First-principles data

Cs4La3YO8 [R-3m]; DFT-r2SCAN; non-SOC r2SCAN band gap 2.90 eV
h-magnesium oxide [P63/mmc]; DFT-r2SCAN; occupation n_2p per O atom 5.5; occupied O 2p band centre relative to the VBM -1.84 eV
Cs4ScNp3S8 [R-3m]; r²SCAN+rVV10; formation energy per atom -1.94 eV per atom
CaZn6Ge2 [P4/mmm]; DFT-r2SCAN; ε2^inter(3 eV) 23; ε2^inter(5 eV) 4.1
BaPd2Al [R-3m]; DFT-r2SCAN; ε2^inter(0.5 eV) 63; ε2^inter(0.75 eV) 44; ε2^inter(1 eV) 22; ε2^inter(1.25 eV) 15; ε2^inter(1.5 eV) 11; ε2^inter(2 eV) 8.0
Y6ScIn5 [Immm]; DFT-r2SCAN; magnetization M 0.00 μB per atom
Cs3ScNp2Se6 [C2/m]; r²SCAN+rVV10; hole effective mass along the a axis 0.56 mₑ; effective hole mass parallel to b 0.77 mₑ; effective hole mass along the ab-plane normal 9.8 mₑ
Ti2MoCo [Fm-3m]; DFT-r2SCAN; calculated energy band gap 0.00 eV
Zr2Al4C5 [R-3m]; DFT-r2SCAN; λ_dip (reflectance) 460 nm; R at the reflectance dip 22 %
LaNi4Ga [Cmmm]; DFT-r2SCAN; plasma frequency 3.25 eV; √⟨v_F²⟩ 4.00 ×10⁵ m/s; electrical resistivity times electron MFP 20.1 ×10⁻¹⁶ Ω m²; minimum plasma frequency 2.94 eV; highest plasma frequency ωp in any direction 3.57 eV; resistivity × MFP along the best axis 17.7 ×10⁻¹⁶ Ω m²
Zr3RhIr2 [Immm]; DFT-r2SCAN; ⟨ε2^inter⟩ (800–2500 nm) 32
CuAuGa4 [P4/mmm]; DFT-r2SCAN; ε2^inter(3 eV) 12; ε2^inter(5 eV) 4.0
Pd3PtAs2 [Cmc21]; DFT-r2SCAN; electronic density of states N(EF) with SO coupling 0.31 per eV per atom
La2Ni7Al3 [P2/m]; DFT-r2SCAN; rigidity modulus 52.0 GPa; Young's modulus 137 GPa; Poisson coefficient 0.32; density ρ 7.00 g/cc; bulk modulus −V(∂P/∂V) 125 GPa; universal elastic anisotropy (AU) 0.28
RbAg2PS4 [I-42m]; DFT-r2SCAN; shortest P–S bond length 2.06 Å; shortest Ag–S bond length 2.62 Å; shortest Rb–S bond length 3.24 Å
CsV3Br12 [R3c]; r²SCAN+U+rVV10; shortest V–Br bond length 2.30 Å; shortest Cs–Br bond length 3.63 Å
Sc4CoCu2Zn [R-3m]; DFT-r2SCAN; orbital-resolved DOS at EF for Sc 3d (eV⁻¹ per Sc atom) 0.75; orbital-resolved DOS at EF for Co 3d (eV⁻¹ per Co atom) 0.34; orbital-resolved DOS at EF for Cu 3d (eV⁻¹ per Cu atom) 0.16; orbital-resolved DOS at EF for Zn 3d (eV⁻¹ per Zn atom) 0.013
K4Br2ClF [Imma]; r²SCAN + SOC; r2SCAN gap with SOC 4.76 eV
Ba3In4Sn2 [C2/m]; DFT-r2SCAN; formation energy per atom -0.67 eV per atom
MnTa2NbS8 [Pmm2]; r²SCAN+rVV10; average Bader charge of Mn 1.11 e; average Bader charge of Ta 1.90 e; average Bader charge of Nb 1.69 e; average Bader charge of S -0.83 e
SrAuScTe3 [Cmcm]; r²SCAN+rVV10; occupation n_5d per Au atom 9.8; occupied Au 5d band centre relative to the VBM -4.71 eV; occupation n_3d per Sc atom 1.7; occupied Sc 3d band centre relative to the VBM -2.74 eV; occupation n_5s per Te atom 1.8; occupied Te 5s band centre relative to the VBM -11.60 eV
CsAlP2Se7 [C2]; DFT-HSE06; calculated energy band gap 2.43 eV
Sc2Rh4GaSn [R-3m]; DFT-r2SCAN; (ρλ)_max (worst transport axis) 13.6 ×10⁻¹⁶ Ω m²; current spin polarisation P 22 %
NbNi4B2 [Cmmm]; DFT-r2SCAN; average Bader charge of Nb 1.59 e; average Bader charge of Ni -0.11 e; average Bader charge of B -0.57 e